A surface O atom (bonded to 2 Al, and to C of the adsorbate; 1.9 Å below the adsorbate-free surface's top heavy atom) beside intact adsorbed CF2 on Al2O3 (amorphous, 7.2 surface OH per nm²) (0.90 nm⁻² coverage) was studied in r²SCAN+rVV10 (remark: one small patch, and a learned potential made the glass; the surface is metastable, as it has a lower form; at best metastable, as a reacted form is lower; a bond of the surface opens), where its smallest bond length d(O–Al) equals 1.84 Å, its O-Al bond length (max) equals 1.88 Å and its r(O_surf–C_ads) equals 1.37 Å.